Computed values

Formula	Space group	System	Method	Average isomer shift relative to NpAl2 [mm/s]
monoclinic Np3TlNa2Te6	#12	237Np Mössbauer spectrum	r2SCAN+rVV10	24
triclinic NpHgCl5	#2	237Np Mössbauer spectrum	r2SCAN+rVV10	-4
triclinic Np4LaO12	#2	237Np Mössbauer spectrum	r2SCAN	-37